DFT results

formula & space group & method & remark & result \\
\hline
beta-nickel sulphide & - & RPBE & - & DOS near EF (about ±0.2 eV) 0.466 states/eV per atom \\
HfSi3C4 & No. 156 & GFN1-xTB (tight binding) & doubtful & directionally averaged hole effective mass (harmonic mean) 2.366 m_e \\